AsNO [Cc] (on the lattice of PNO) was studied in DFT-PBEsol, where its electron effective mass m* equals 0.41 m0.